Computed values

Compound; Symmetry; System; Theory; Remark; Result
cubic ScAl3; Pm-3m; H atoms randomly occupying interstitial sites, 2.9 for every 100 lattice sites, starting position chosen with an ML potential; r²SCAN on PBEsol geometries; the interstitials may not be on their most stable site; per-interstitial energy change if relaxed from the site found by a DFT search instead 0.01 eV
amorphous In-Ga-Zn oxide (In:Ga:Zn = 2:1:1); -; "In atom (bonded to 6 O; 2.77 Å from the defect) at interstitial H (charge -1; as H on metal; nearest metals In at 1.8 Å, In at 2.1 Å, In at 2.8 Å, Ga at 3.1 Å and In at 3.2 Å)"; r2SCAN; "not checked against measurements; a learned potential made the glass; usually not the lowest form at this charge; without the cell's charged background, about 0.2 eV higher per unit of positive charge; with the core hole its sign may differ"; "initial-state ΔBE(In 1s) vs. the In mean in the defect-free film 0.38 eV; initial-state contribution to the In 1s binding energy shift, referenced to the same atom with no defect present 0.13 eV"
gas-phase dissociation Ti(NMe2)3(O2CH)⁻ → Ti(NMe2)3⁻ + O2CH; -; -; ωB97M-V//ωB97X-D3(BJ); "not checked against measurements; a ground state's spin is unsure"; dissociation energy at 0 K 5.85 eV
SiH4 adsorbed on Si-terminated NiSi2(111) precovered with 13.0 Ni per nm²; -; 1.15 nm² cell; RPBE//rev-vdW-DF2; "the same calculation in rev-vdW-DF2 missed its lab check on clean surfaces; it binds differently on the clean surface"; adsorption energy relative to that on the clean surface (positive = destabilized) -1.06 eV
amorphous Al2O3 with 7.2 OH per nm²; -; C atom (bonded to 3 H and C) of intact adsorbed EtNH2, coverage 0.90 per nm²; HSE06 ΔSCF on r²SCAN+rVV10 geometries; "one small patch, and a learned potential made the glass; the surface is metastable, as it has a lower form"; C 1s core-level binding energy (CLBE, from the surface's pre-adsorption vacuum level, aligned to one measured peak) 291.09 eV
Ag segregated to a substitutional site at the Σ5 (210)[001] STGB in fcc Cu; -; 0.14 nm² of GB area per Ag atom, stretched perpendicular to the GB plane at 0 K, in-plane lattice parameters fixed, bicrystal of 30 sites, 3.6 Å minimum width, GBs 12 Å apart, strain measured from the undoped bicrystal length, tension taken as positive; PBEsol; -; "σ_nn(ε = 0%) -5.0 GPa; σ_nn(ε = 3%) 1.0 GPa; σ_nn(ε = 6%) 6.2 GPa; σ_nn(ε = 9%) 10.3 GPa; σ_nn(ε = 12%) 13.5 GPa; σ_nn(ε = 15%) 16.0 GPa"
a-InGaZnO (In:Ga:Zn = 5:1:3); -; "Zn atom (bonded to 5 O; 3.11 Å from the defect) at interstitial H (charge +1; as a hydroxyl; nearest metals In at 2.5 Å, In at 2.6 Å, Zn at 2.6 Å, In at 2.7 Å and Zn at 2.7 Å)"; r2SCAN; "such values missed their lab check; a learned potential made the glass"; "⁶⁷Zn quadrupole coupling C_Q (eQV_zz/h) -20.2 MHz; η_Q 0.71"
slab model of the tetragonal HfO2 (101) surface (P42/nmc, free-standing, 6 cation layers); -; indexed on a 3.6 × 3.6 × 5.2 Å cell, with 2 H2O taken up on each face, doped with 2 N for O and 1 O vacancy per 45 Å² cell, dopants in the middle layers; PBEsol on r²SCAN+rVV10 geometries; "not checked against measurements; sensitive to the arrangement of H; its sign can depend on which middle layer the dopants took"; ΔE_vac(doped) − ΔE_vac(undoped), both taken as the originally higher-E_vac face minus the originally lower one 0.44 eV
hexagonal GaN; P63mc; recoil event initiated on the nitrogen sublattice, B4 (wurtzite) structure, knock-on atom with 4 bonds to Ga, 192-atom box at 0 K, knock-on direction [-0.79 -0.21 1 -0.34], 40° from aiming at a first neighbour, Ga atom at forward distance 1.5 Å and lateral offset 1.2 Å; r²SCAN molecular dynamics; "not checked against measurements; a lower window of damage may have been missed; from the kinematics of one head-on collision with a free atom"; "kinematic threshold energy E_th of incident Xe ions for any lasting lattice damage 118 eV; E_min of electrons to transfer E_d (any surviving defect) 216 keV"
rhombohedral TiZrPb2O6; R3m; substitutional Co impurity at the Zr site; HSE06; "less sure for a partly filled d or f shell; a charge may not be stable; the host's gap is unsure; this method missed its lab check"; "(2-/3-) triple acceptor level above the valence band 3.75 eV; (2-/3-) triple acceptor level below the conduction band 0.16 eV"
non-crystalline Ga-Zn oxide of metal composition Ga:Zn = 5:1; -; "O atom (bonded to 3 Ga; 2.77 Å from the defect) at interstitial H (charge -1; as a hydroxyl; nearest metals Ga at 2.5 Å, Ga at 2.5 Å, Ga at 2.5 Å, Zn at 2.6 Å and Ga at 3.2 Å)"; r2SCAN; "not checked against measurements; a learned potential made the glass; metals trap two of the electrons; without the cell's charged background, about 0.2 eV higher per unit of positive charge; with the core hole its sign may differ"; "initial-state ΔBE(O 1s) vs. the O mean in the defect-free film 0.53 eV; initial-state contribution to the O 1s binding energy shift, referenced to the same atom with no defect present 0.02 eV"
GaAs; -; complex of a substitutional Be impurity at the Ga site and a substitutional S impurity at the As site, charge 0, C3v symmetry, local vibrational mode: the 2nd highest of 2; HSE06 at r²SCAN's lattice; -; harmonic vibrational frequency (64-site supercell, single k-point) 362 1/cm